| Crystal | Space group | Case | Theory | Seebeck coefficient at 300 K (doping 1e+18 per cm³) [μV/K] | Seebeck coefficient at 300 K (doping 1e+19 per cm³) [μV/K] | Seebeck coefficient at 300 K (doping 1e+20 per cm³) [μV/K] | Seebeck coefficient at 300 K (doping 1e+21 per cm³) [μV/K] |
|---|---|---|---|---|---|---|---|
| Ba2SnTe2S2 | P21/m, no. 11 | valence-band holes | HSE06+SOC | 417 | 227 | 83 | 15 |